Calculations on Mo segregated at the Σ5 (310)[001] symmetric tilt grain boundary in fcc Ir (one segregated atom for every 0.94 nm² of boundary) with DFT-r2SCAN (remark: this method missed its lab check) yield an E_seg at the most favorable segregation site, relative to a substitutional site in bulk Ir (negative if bound) of -0.28 eV.
Calculations on the reaction P-O + H2O → P-OH + H-O of one molecule with one P-O bond in Si₂₈B₆P₄O₇₅ glass (a borophosphosilicate with Si, B and P in the atomic proportions 14:3:2) (lowest among the bonds of this kind examined) with r²SCAN on r²SCAN+rVV10 geometries (remark: barely checked against measurements; the glass is a bond-switching model; probably about 0.2 eV too low, to judge by coupled cluster on molecules; a higher saddle may lie on the way; the H passes by way of another atom) yield an E(TS) − E(free molecule) − E(empty glass) of 0.88 eV.
With DFT-HSE06, we obtain for an O vacancy in zircon-type ZrSiO₄ (charge -1, spin 1/2, about Cs symmetry, nucleus: O with 1 Si at 1.64 Å and 2 Zr at 2.11 to 2.25 Å, 2.25 Å from the atom with the most spin) a ¹⁷O A-tensor eigenvalue of smallest magnitude of -1.89 MHz, a ¹⁷O principal hyperfine coupling constant (middle by magnitude) of 2.60 MHz, a ¹⁷O HFC principal value A_ii (greatest in magnitude) of 2.83 MHz and a core spin-polarisation contribution to A_iso(¹⁷O) of 0.57 MHz.
Calculations on a Zn atom (with a share of the trapped electrons; neighbours O at 2.01, 2.02 and 2.04 Å; nearest metal In at 2.65 Å; 1.52 Å from the defect) at an O vacancy (charge 0; the missing O was bonded to 2 In, 1 Ga and 1 Zn; nearest metals Zn at 1.5 Å, In at 1.9 Å, Ga at 2.1 Å, In at 3.0 Å and Ga at 3.6 Å) in melt-quenched amorphous InGaZnO₄ (quench rate 3 K/ps) with HSE06 on r²SCAN geometries (remark: such values missed their lab check; a learned potential made the glass; includes a lasting rearrangement of the glass) yield a ⁶⁷Zn quadrupolar coupling constant C_Q of 21.9 MHz and an electric-field-gradient (EFG) asymmetry η of 0.30.
Calculations on Ir(CH₂CCH₂)(CO)₃* → Ir(CO)₃* + CH₂CCH₂* over the Si-terminated (011) facet of IrSi (b < a < c) with r²SCAN+rVV10//rev-vdW-DF2 (remark: the same calculation in rev-vdW-DF2 missed its lab check) yield a barrier height from the adsorbed reactant to the transition state of 0.73 eV.
Calculations on the reaction H2O* + Cl* → HCl* + OH* on Si-terminated NbSi2(10-12) with r²SCAN+rVV10//rev-vdW-DF2 (remark: not checked against measurements) yield a ΔE of reaction with adsorbates at infinite separation of 0.49 eV.
With optB88-vdW//r²SCAN+rVV10, we obtain for the reaction Ru(EtCp)(dmpd) → C14H19Ru* + H* (by C-H scission; Ru(EtCp)(dmpd) = (2,4-dimethylpentadienyl)(ethylcyclopentadienyl)ruthenium) at a full inhibitor layer of 3-hexyne (bound by hexyne → C6H9* + ½ H2; 3.2 per nm²), less one molecule per cell, on Ru (0001), bare (1.57 nm² surface unit cell) (remark: not checked against measurements) a reaction energy with the products still adsorbed, referenced to the separated reactants of 0.33 eV.
Calculations on the etch step (*O)SiF3 + CHF3(g) → *OCHF2 + SiF4(g) (CHF3 breaking the last Si-O back bond; once the site has reacted with 2 HF) on (101) surface of α-cristobalite SiO₂ with 4.9 fluorine atoms per square nanometer (1.63 nm² supercell) with HSE06-D3(BJ)//r²SCAN+rVV10 yield a lowest unoccupied energy level of the slab relative to vacuum after the reaction step and removal of any gaseous product of -1.79 eV.
With r²SCAN+rVV10, we obtain for the reaction PH3(g) → PH2* + H* (dissociative adsorption) at the two atoms of one dimer (bare Si and bare Si) on clean Si(001)-(2×1) with a single substitutional Sn in the top layer, at the nearest equivalent site not directly bonded to the reaction site (surface cell area 2.36 nm²) (remark: the adsorbed state is at another site) a zero-point energy correction to the activation energy from the adsorbed state of -0.09 eV and a zero-point vibrational contribution to ΔE_ads in the pre-reaction state of 0.09 eV.
With DFT-HSE06, we obtain for the polar Pca2₁ phase of HfO₂ with 3.12 cat.% Ce (unstressed, disorder represented by a single Hf₃₁CeO₆₄ quasirandom cell) (remark: not checked against measurements) a ⟨ε_∞⟩ of 4.46.
Calculations on the reaction RuCp2 → Ru(C5H5)* + C5H5* (RuCp2 = bis(cyclopentadienyl)ruthenium) on OH-terminated amorphous Al₂O₃ (7.2 OH nm⁻²) (1.11 nm² supercell, gas pressure 10 Pa) with transition-state theory on optB88-vdW//r²SCAN+rVV10 (remark: r2SCAN+rVV10 missed its lab check on sticking probabilities; a higher saddle may lie on the way; one patch of a glass that a learned potential made; the product can fall back, so it assumes a further step that takes 1 s; the saddle covers only part of the step; the saddle may be that of another motion; the slab has a lower form; with estimated vibrations) yield a log10 of the net turnover frequency in s⁻¹ at 150 °C, neglecting competing reactions of -34.3, a log10 of the net turnover frequency in s⁻¹ at 250 °C, neglecting competing reactions of -30.4, a log10 of the net turnover frequency in s⁻¹ at 350 °C, neglecting competing reactions of -27.7 and a log10 of the net turnover frequency in s⁻¹ at 450 °C, neglecting competing reactions of -25.7.
Calculations on a C vacancy in 4H-silicon carbide (space group No. 186) (at the k site of the C sublattice, magnetization 1 μB (charge state +1) and 0 μB (charge state 0), metastable geometry in charge state 0) with DFT-HSE06 (remark: such energies were too low in their lab check) yield a vertical emission energy for recombination of a conduction band electron with the defect in charge state +1 of 0.73 eV, a vertical electron photoionization energy of the defect in charge state 0 of 2.10 eV, a vertical emission energy for radiative hole capture at charge state 0 of 1.04 eV and an E_abs for hole photoemission to the valence band from q = +1 (vertical) of 2.41 eV.
Calculations on HfO₂, polar orthorhombic phase (Pca21) ((011)-oriented layer strained biaxially by 0%, whole-crystal polarization flip by way of the tetragonal polymorph) with r²SCAN+rVV10 (remark: not checked against measurements) yield an energy barrier to polarisation reversal, ΔE_b of 87.6 meV per formula unit, a P_s along c (ΔP/2) of 53.9 μC cm⁻² and an out-of-plane spontaneous polarisation of 38.0 μC cm⁻².
With one-shot HSE06 on r²SCAN+rVV10 orbitals and geometries, we obtain for a free-standing ZrO₂ slab (parent phase: polar orthorhombic Pca21, orientation: (111), cation layers: 5) (top and bottom surfaces each with 4 adsorbed H₂O per 46 Å² cell, polar direction c) (remark: not checked against measurements; includes the effect of the field from its faces' net charge) a surface excess energy per unit area relative to the parent crystal and gaseous H₂O at 0 K, averaged over both sides of -0.106 J/m² and an E − E_ref (ref.: bulk monoclinic P21/c with isolated H₂O at 0 K) of 32.2 meV per cation.
With DFT-r2SCAN, we obtain for a Zn atom (bonded to 4 O; 3.63 Å from the defect) at interstitial H (charge -1; as a hydroxyl; nearest metals Zn at 2.2 Å, Zn at 2.4 Å, Zn at 2.4 Å, Zn at 2.4 Å and Zn at 2.4 Å) in amorphous In-Zn oxide (In:Zn = 1:3) (remark: not checked against measurements; a learned potential made the glass; it may ionize in a larger cell; metals trap two of the electrons, and in HSE06 such forms are almost never as stable as charge +1; without the cell's charged background, about 0.2 eV higher per unit of positive charge; with the core hole its sign may differ) an initial-state zinc 1s core-electron binding energy minus its mean value in the film without defects of -0.13 eV and an initial-state chemical shift of the Zn 1s XPS binding energy from the same atom's defect-free value of 0.25 eV.
Calculations on wurtzite AlN with Be on 16.7% of the cation sites and Si on 16.7% of the cation sites (stress-free, one quasi-random Al32Be8Si8N48 cell, single domain) with r²SCAN+rVV10 (remark: not checked against measurements) yield an elastic tensor component C11 of 402 GPa, an elastic tensor component C12 of 127 GPa, an elastic tensor component C13 of 104 GPa, an elastic tensor component C33 of 390 GPa and an elastic tensor component C44 of 126 GPa.
Calculations on the aqueous equilibrium [CoF2(H2O)4] ⇌ [CoF2(OH)(H2O)3]⁻ + H⁺ with r²SCAN-D4/SMD//B3LYP-D4 with 12 explicit outer waters (remark: the same calculation in ωB97M-V/SMD missed its lab check; the method's mean absolute error on like measurements is 2.6 log units) yield a pKa (25 °C) of 8.0.
Calculations on the gas-phase dissociative ionization e⁻ + HfCp2Br → HfCp2 + Br⁺ + 2 e⁻ with r²SCAN-D4//ωB97X-D3(BJ) (remark: not checked against measurements; a ground state's spin is unsure) yield a thermochemical onset at 0 K of 16.60 eV.
Calculations on rutile TiO2 with 1 Al for Ti and 1 Ta for Ti in 8 formula units (lowest arrangement found, (110) film clamped to the lattice of SnO2, space group Cm, the ideal rutile cell's axes a ≤ b) with DFT (LDA) (remark: the same calculation in PBEsol on the r2SCAN+rVV10 structure missed its lab check; functionals give different space groups; for one orientation of the dopants) yield an a-axis high-frequency permittivity ε_∞ of 6.33, an optical dielectric constant along the b axis of 6.33 and an optical-frequency dielectric constant for E ∥ c of 6.57.
Calculations on PO* on Al/Sc-terminated Al₃Sc(111) with RPBE//rev-vdW-DF2 (remark: the same calculation in rev-vdW-DF2 missed its lab check) yield a formation energy E_f with respect to gaseous H₂O, PH₃ and H₂ of -0.67 eV.
Calculations on a substitutional La impurity at the Zr site in ordered Hf₀.₅Zr₀.₅O₂ (space group No. 65) with DD-RSH-CAM yield a La–O nearest-neighbour bond length for charge +1 of 2.21 Å, a magnitude of the La displacement from its lattice site for defect charge +1 of 0.56 Å, a La–O nearest-neighbour bond length for charge 0 of 2.25 Å, a magnitude of the La displacement from its lattice site for defect charge 0 of 0.36 Å, a La–O nearest-neighbour bond length for charge -1 of 2.30 Å and a magnitude of the La displacement from its lattice site for defect charge -1 of 0.13 Å.
Calculations on the aqueous cleavage of the Si-O bond of Si(OSiH3)2F-OSiH3 (a cluster model of SiO2) by water (helped by NH3) (3 further explicit waters, etchant at 1 mol/L, associative path) with PBE0-D3(BJ)/SMD//B3LYP-D4 (remark: this method missed its lab check) yield a Gibbs free energy of association of the separated reactants into the reactant complex at 25 °C of 30.9 kJ mol⁻¹, a ΔG at 25 °C from the separated reactants to the first transition state (Si–O bond formation with hydrogen transfer) of 61.1 kJ mol⁻¹, a G(first intermediate, adduct) − G(separated reactants) at 25 °C of 11.8 kJ mol⁻¹, a free energy of intermediate 2 (an adduct) with respect to the isolated reactants at 25 °C of 56.7 kJ mol⁻¹, an Int3 adduct free energy vs. free reactants (25 °C) of 56.2 kJ mol⁻¹ and a ΔG of the product complex vs. separated reactants (25 °C) of 5.1 kJ mol⁻¹.
With optB88-vdW//rev-vdW-DF2, we obtain for the reaction Mo(Cp)* + H* → Mo* + CpH* on Si-terminated tetragonal MoSi2(112) (remark: this method puts whole depositions too far uphill) a ΔE of reaction with adsorbates at infinite separation of 1.95 eV.
With transition-state theory on r²SCAN+rVV10, we obtain for the reaction HfCp(NMe2)3 → C11H22HfN3* + H* (by C-H scission; HfCp(NMe2)3 = (cyclopentadienyl)tris(dimethylamido)hafnium) at a full inhibitor layer of trichloro(propyl)silane (bound by Si(nPr)Cl3 → SiC3H7Cl2* + Cl*; 2.0 per nm²), less one molecule per cell, on bare Cu(111) (1.48 nm² cell, gas at 10 Pa) (remark: not checked against measurements; an unconfirmed saddle; assumes that the H is carried off; the inhibitors move aside, over an unknown barrier; with estimated vibrations) a log10 of the net turnover frequency in s⁻¹ at 150 °C, neglecting competing reactions of 4.1, a log10 of the net turnover frequency in s⁻¹ at 250 °C, neglecting competing reactions of 4.1 and a log10 of the net turnover frequency in s⁻¹ at 350 °C, neglecting competing reactions of 3.8.